1. Sb2S3 [P21/c], sheet, 4 layers: optPBE-vdW calculated direct gap E_g,dir 1.915 eV; vs lab value: bulk Sb2S3 (Pnma): smallest direct gap 1.72 eV (single crystal, optical absorption)
2. CsYSnCl6 [P312], (11-20) surface, 14.3 Å film: HSE06 calculated direct gap E_g,dir 4.607 eV
3. Pt3TeS2Se3 [Cm], free-standing 2D crystal, 2 layers: r²SCAN calculated direct gap E_g,dir 0.787 eV
4. MgGeF4 [P1], free-standing 2D crystal, 1 layer: HSE06 calculated direct gap E_g,dir 6.742 eV
5. NaLiBe2As2 [P-3m1], (11-20) surface, 9.5 Å film: PBEsol calculated direct gap E_g,dir 1.274 eV
6. KHBr2 [I4/mcm], (100) surface, 7.3 Å film: HISS+SOC calculated direct gap E_g,dir 6.171 eV
7. CaY2Te3 [P-3m1], (11-20) surface plane, 4.4 Å film: HSE06 calculated direct gap E_g,dir 0.293 eV
8. Li3YAs2, film, in (10-10) orientation,, about 11 Å thick (on the ordered crystal's own axes): HSE06 calculated direct gap E_g,dir 0.878 eV
9. Cs3BAs2 [C2/c]: HSE06 calculated direct gap E_g,dir 2.289 eV
10. ordered Hg0.75Zn0.25Se [I-42m]: N12-SX calculated direct gap E_g,dir 0.293 eV
11. MgCd2HgTe4 [R3m]: HISS calculated direct gap E_g,dir 1.382 eV, directional harmonic mean hole mass ⟨1/m_h*⟩⁻¹ 0.227 m₀
12. SrAg2Te2 [P-3m1]: HISS calculated direct gap E_g,dir 2.113 eV, directional harmonic mean hole mass ⟨1/m_h*⟩⁻¹ 0.322 m₀
13. CdO [I4/mcm], (100) surface, 7.6 Å film: N12-SX calculated direct gap E_g,dir 2.455 eV; vs lab value: bulk CdO (rocksalt, Fm-3m): smallest direct gap 2.35 eV (direct optical gap)
14. KInSbH [R3m], (11-20) surface plane, 13.6 Å film: r²SCAN calculated direct gap E_g,dir 1.527 eV
15. ScTiTaO6 [P42nm], (100) surface plane, 7.1 Å film: r²SCAN calculated direct gap E_g,dir 3.169 eV
16. La2Ti2O7 (lanthanum dititanate) [C2/m], (110) surface plane, 11.6 Å film: r2SCAN+rVV10 calculated direct gap E_g,dir 4.436 eV; vs lab value: bulk La2Ti2O7 (monoclinic perovskite, P21): band gap 3.8 eV
17. L-Mg2NF: HSEsol calculated direct gap E_g,dir 3.603 eV
18. Hf3Ti2S5Se5 [Cm], free-standing 2D crystal, 1 layer: HSE12 calculated direct gap E_g,dir 1.168 eV
19. Sr2OTe [Cmcm], (010) surface plane, 14.6 Å film: PBEsol calculated direct gap E_g,dir 0.770 eV
20. rhombohedral barium bismuth oxide [R-3], (10-10) surface plane, 7.1 Å film: vdW-DF3-opt2 calculated direct gap E_g,dir 1.136 eV
21. ZnAlAsS [R3m], (11-20) surface, 3.9 Å film: r2SCAN+rVV10 calculated direct gap E_g,dir 3.047 eV
22. AgHS [Ama2], (110) surface plane, 10.8 Å film: HSE06 calculated direct gap E_g,dir 2.603 eV
23. Ca2Ni3O8 [C2/m]: HSEsol calculated direct gap E_g,dir 2.717 eV
24. K2NiF4-type Ca2SiO4 [I4/mmm], (100) surface, 3.6 Å film: PBEsol+D3(BJ) calculated direct gap E_g,dir 3.619 eV
25. HfZrSn2S8 [I-4m2], (100) surface, 8.3 Å film: r2SCAN+D3(BJ)-ATM calculated direct gap E_g,dir 0.916 eV
26. GaBNP [P3m1], (11-20) surface plane, 6.4 Å film: MS0 calculated direct gap E_g,dir 1.914 eV
27. Li2TaO3 [C2/m], (010) surface plane, 13.2 Å film: HSE06 calculated direct gap E_g,dir 2.013 eV
28. CsAsH2 [Cm], (010) surface plane, 14.8 Å film: HSE06 calculated direct gap E_g,dir 2.608 eV
29. Sr2CdO3 [P-3m1], (10-10) surface plane, 9.2 Å film: SCAN+rVV10 calculated direct gap E_g,dir 1.949 eV
30. GaAl2Sb3 [Cc], (010) surface, 19.5 Å film: HISS+SOC calculated direct gap E_g,dir 1.506 eV
31. Ba3MgGe2 [Ibam], (010) surface plane, 7.7 Å film: HISS calculated direct gap E_g,dir 0.498 eV
32. In8TeS2Se5 [Pm], free-standing 2D crystal, 1 layer: HISS calculated direct gap E_g,dir 2.625 eV